HSE06 on r2SCAN geometries predicts that an O atom (bonded to 2 In and 1 Ga at 1.84 to 2.12 Å) in amorphous InGaZnO4 with a low mass density of 5.24 g cm⁻³ (melt-quench model no. 1, without defects) (remark: such values missed their lab check; a learned potential made the glass) has a ¹⁷O quadrupolar coupling constant C_Q of 4.73 MHz.

PBEsol ΔSCF on r2SCAN+rVV10 geometries gives a Se atom (in Cl2HHfSe; bonded to H and Hf; accepting an H bond from O) of the adsorbed product of the step O-HfCl3* + H2Se → O-HfCl2(SeH)* + HCl (earlier: HfCl4 binds at O-H and loses Cl as HCl) on OH-terminated α-cristobalite SiO2(101) bearing 4.9 single Si–OH groups per square nanometer (0.61 nm⁻² coverage) (remark: not checked against measurements; the product may have lower forms) a selenium 3d5/2 core-electron binding energy shift (ΔCEBE) from Se bonded to 2 H in gaseous H2Se of -2.07 eV.